Computed values

B3 AlP, Al-site La by HSE06 hybrid DFT (remark: this charge state isn't settled) -> distance from the La atom to its nearest neighbour, P (charge +2) 2.79 Å, displacement of the La atom from the lattice site (charge +2) 1.01 Å, distance from the La atom to its nearest neighbour, P (charge +1) 2.72 Å, displacement of the La atom from the lattice site (charge +1) 0.79 Å, distance from the La atom to its nearest neighbour, P (charge 0) 2.69 Å, displacement of the La atom from the lattice site (charge 0) 0.72 Å